compound & space group & functional & remark & calculated largest gap near E$_{F}$ [eV] & calculated energy separation between the highest filled and lowest empty states [eV] \\
\hline
Rb2PdN2O4Cl2 & Cmce & DD-PBE0 & doubtful: the step to a band edge, which was taken from another method's bands, may not hold here & 5.272 & 5.272 \\